NiPdIn2 in Pmm2, +1% biaxial strain in the (001) plane | GAM | V/N: 17.5 Å³ per atom
SnMg7S6Se2 in P3m1 | r2SCAN meta-GGA | CBM effective mass: 1.16 m_e